Computed values

1. N2H4 adsorbed on bare Pd(111), coverage 0.95 per nm², intact: vdW-DF2 shortest N(adsorbate)-Pd(surface) bond length 2.21 Å